DFT results

Crystal & Space group & Method & Net moment [μB/atom] \\
\hline
Ru$_{2}$CaSr$_{3}$O$_{9}$ & No. 14 & r2SCAN meta-GGA & 0.00 \\